Computed values

C12H10N2NiO4 (space group C2/c) was studied in r²SCAN+rVV10, where its bulk modulus equals 13 GPa.

Within r2SCAN meta-GGA, YPdPt4Al2 (space group I4/mmm) is found to have a bulk modulus of 181 GPa.

Within r2SCAN meta-GGA, La5Pd6 (space group Cmmm) is found to have a bulk modulus of 73 GPa.

Ag3(PO4)2 (space group P2_1/c) was studied in r2SCAN meta-GGA, where its bulk modulus equals 77 GPa.